Simulation summary

We ran revTPSS on LaIrSn$_{3}$ (space group I4mm, No. 107) and found that its theoretical band gap is 0.00 eV.

We ran r2SCAN on AlIn$_{3}$Se$_{4}$ (space group Pm-3m, No. 221) and found that its formation energy is -0.49 eV/atom.

When Ba$_{2}$MgF$_{6}$ (space group I4/mmm, No. 139) is calculated with HSE06, the theoretical smallest direct gap is 9.022 eV.

We ran rev-vdW-DF2+SOC on BaCoNiSb$_{2}$ (space group I-4m2, No. 119) and found that its density of states within about 0.2 eV of the Fermi level is 1.024 states/eV per atom, its largest spin moment on one atom is 0.761 μB and its largest orbital moment on one atom, in size is 0.098 μB.

We ran revPBE0 on Mg$_{3}$Ge$_{2}$CN$_{6}$ (space group C2/m, No. 12) and found that its theoretical band gap is 3.43 eV.

We ran r2SCAN on Cs$_{2}$PoI$_{6}$ (space group I4/m, No. 87) (remark: doubtful) and found that its hole mass (harmonic mean over directions) is 0.942 m_e.

We ran PBEsol on HgScOSe (space group C2/m) and found that its formation energy is -1.86 eV/atom.

We ran PET-OMAD-S (machine-learned potential) on W$_{2}$SnP (space group P4mm, No. 99) and found that its formation energy is -0.01 eV/atom.

When Ir$_{7}$Al (space group Fm-3m, No. 225) is calculated with PET-MAD-S 1.6 (machine-learned potential), the lowest optical phonon at the zone centre (negative if imaginary) is 71.80 cm⁻¹.

We ran PET-MAD-S 1.6 (machine-learned potential) on LiCuAl$_{2}$Se$_{4}$ (space group I-4, No. 82) and found that its bulk modulus is 51 GPa.

We ran HSE06 on IrPt$_{4}$ (space group I4/m, No. 87) and found that its formation energy is 0.05 eV/atom.

When Sn$_{2}$MnO$_{4}$ (space group P4$_{2}$/mbc, No. 135) is calculated with r2SCAN (remark: not the ground state), the density of states within about 0.4 eV of the Fermi level is 0.088 states/eV per atom, the spin polarisation near the Fermi level is 55.51 % and the largest spin moment on one atom is 2.659 μB.

We ran r2SCAN on Cd$_{4}$SSe$_{2}$Te (space group R3m, No. 160) (-1% isotropic strain within the (10-10) plane) and found that its lowest optical phonon at the zone centre (negative if imaginary) is 23.10 cm⁻¹.

When GaAl$_{4}$P$_{5}$ (space group I-4, No. 82) (+0.5% isotropic strain within the (110) plane) is calculated with PBEsol, the energy relative to the unstrained cell is 0.487 meV/atom and the mean in-plane stress, positive in tension is 0.762 GPa.

We ran PBEsol on La$_{6}$As$_{2}$SbBi$_{3}$ (space group C2/m, No. 12) and found that its bulk modulus is 59 GPa.

We ran r2SCAN on monoclinic indium tantalate (shear strain of +4.5% between the [100] and [010] directions) and found that its mean distance to the nearest neighbour is 1.956 Å, its shortest distance from In to its first shell of neighbours is 2.104 Å and its longest distance from In to its first shell of neighbours is 2.301 Å.

When Li$_{2}$HgSiS$_{3}$Te (space group Cm, No. 8) is calculated with r2SCAN, the hole mass (harmonic mean over directions) is 1.020 m_e.

When SnCl$_{3}$ (space group R-3, No. 148) is calculated with rVV10 (remark: without LO-TO splitting), the highest zone-center phonon frequency is 349 cm-1.

We ran DD-r2SCANH on Sr$_{2}$Ca$_{2}$SbBiO (space group I4mm, No. 107) (uniaxially strained by +2% along [001], zero transverse strain) and found that its theoretical band gap is 1.80 eV.

When Ti3MoC3N (space group Amm2) is calculated with PBEsol, the bulk modulus is 297 GPa.

We ran SCAN on Pt$_{6}$AuMn (space group Fm-3m, No. 225) (remark: not the ground state) and found that its volume is 14.9 Å³/atom.

We ran PET-OMat-S (machine-learned potential) on Sn$_{2}$SiGe$_{2}$ (space group R3m, No. 160) and found that its volume is 27.9 Å³/atom.

When BaZn$_{4}$Si$_{3}$ (space group P4/mmm, No. 123) is calculated with r2SCAN, the volume is 18.9 Å³/atom.

When TiAgAl$_{2}$ (space group Fm-3m, No. 225) is calculated with WC, the theoretical band gap is 0.00 eV.